Calculated properties

[ωB97M-V//r²SCAN+rVV10] OsCp2 adsorbed on α-cristobalite SiO2(101) with 4.9 single silanols per nm², coverage 0.61 per nm², intact (remark: the same calculation in r2SCAN+rVV10 missed its lab check): E_slab+ads − E_slab − E_ads,free = -0.89 eV